First-principles data

With GGA-PBE, we obtain for cubic LuPt2Cu [Fm-3m, No. 225] a formation energy of -0.7 eV per atom.
With LDA, we obtain for YPdGa [Pnma] a formation energy of -1.0 eV per atom.